DFT-HSE06 run on Pd4CuIn (#216) finished: density of electronic states g(E) within roughly 0.2 eV on either side of the Fermi level = 0.540 states/eV per atom
rev-vdW-DF2 run on VPd2 (#71), -1% (010) biaxial strain finished: density of electronic states g(E) within roughly 0.2 eV on either side of the Fermi level = 0.806 states/eV per atom, mean carrier speed at the Fermi energy = 4.190 10⁵ m/s
DFT-r2SCAN run on AgNi4Sn (#216) finished: density of electronic states g(E) within roughly 0.2 eV on either side of the Fermi level = 1.023 states/eV per atom, G_H = 41.70 GPa, Young's modulus (Voigt–Reuss–Hill average) = 115.2 GPa, stiffness matrix element C11 = 209.3 GPa, stiffness matrix element C12 = 139.5 GPa, stiffness matrix element C44 = 46.93 GPa
DFT-PBEsol run on LiS8 (#8), at p = 1.5 GPa finished: density of electronic states g(E) within roughly 0.2 eV on either side of the Fermi level = 0.197 states/eV per atom
DFT-PBEsol run on CoNiInSb (#51), (100) biaxial strain, ε_∥ = +3%, ε_⊥ = 0 finished: density of electronic states g(E) within roughly 0.2 eV on either side of the Fermi level = 0.727 states/eV per atom, spin polarization around the Fermi energy = -33.14 %, maximum local spin moment = 0.863 μ_B, E_strain = 22.41 meV per atom, average in-plane stress (tensile positive) = 6.833 GPa
DFT (LDA) run on Ta2SiSeTe (P3m1), +2% uniaxial strain along [1-100], other dimensions held finished: density of electronic states g(E) within roughly 0.2 eV on either side of the Fermi level = 0.286 states/eV per atom
DFT-PBEsol run on NbCoNiAl (#216), -1.5% (001) biaxial strain finished: density of electronic states g(E) within roughly 0.2 eV on either side of the Fermi level = 0.999 states/eV per atom, mean carrier speed at the Fermi energy = 2.035 10⁵ m/s, spin polarization around the Fermi energy = -23.07 %, maximum local spin moment = 0.472 μ_B, spin-orbit-induced magnetic anisotropy energy (positive for an easy axis) = -0.002 meV per atom, magneto-crystalline anisotropy energy (MAE) per volume (positive values favour an easy axis) = -0.020 MJ/m³
GAM run on Nb8Re (#139), at p = 12 GPa finished: density of electronic states g(E) within roughly 0.2 eV on either side of the Fermi level = 1.088 states/eV per atom